Simulation summary

At the HSE06 on r2SCAN geometries level, the extrinsic (extra-plane) stacking fault on (111) in cadmium sulfide in F-43m, No. 216 shows an electron potential-energy step across the fault, towards the cation face of 0.078 eV.
At the PBEsol + Kubo-Greenwood level, Cu randomly substituted for Al in IrAl in Pm-3m, No. 221 (c = 2.8/100 per lattice site, or 6% relative to Al sites only, static ions, directional average) (remark: not checked against measurements; the extrapolation to zero broadening is over 20% unsure; spin-orbit coupling, which is left out, would probably raise it) shows a ρ_0 of 16.5 μΩ·cm and a ρ_res/c (c = defect concentration) of 5.8 μΩ cm per % of sites.
According to ωB97M-V//ωB97X-D3(BJ), dissociative electron capture by gaseous TaO(OH)2 to form the TaO(OH)⁻ anion and neutral OH (remark: not checked against measurements) has a 0 K thermochemical limit for the reaction of 4.32 eV.
According to r2SCAN with HSE06 band edges, Ge_Al in YAl3N4 in Cm, No. 8 (ordered alloy, Wyckoff position 2a, neighbors: 4 N, mean distance 1.96 Å, optimal growth conditions for incorporation on this site, element-referenced chemical potentials Ge: 0 eV, Al: -2.23 eV) (remark: the host itself is unstable; the chemical potentials are unsure; not checked against measurements) has a defect formation energy ΔH_D,q (q = +1, E_F = E_V) of -1.56 eV and a defect formation energy ΔH_D,q (q = -1, E_F = E_V) of 4.21 eV.